DFT results

With HSE, we obtain for BiSc5Se4 (Immm) (-0.5% biaxial strain in the (001) plane) a calculated Eg of 0.0 eV.